crystal  system  theory  remark  base-10 logarithm of the unimolecular rate constant from the adsorbed state in s⁻¹ at 250 °C
clean Ru(0001) surface  reaction Ru(tmm)(CO)3 → C7H5O3Ru* + H* (by C-H scission; Ru(tmm)(CO)3 = tricarbonyl(trimethylenemethane)ruthenium) at a full inhibitor layer of 3-hexyne (bound by hexyne → C6H9* + ½ H2; 3.2 per nm²), less one molecule per cell,, at a gas pressure of 10 Pa, in a 1.57 nm² simulation cell  transition-state theory on optB88-vdW//r2SCAN+rVV10  not checked against measurements; with estimated vibrations  -0.4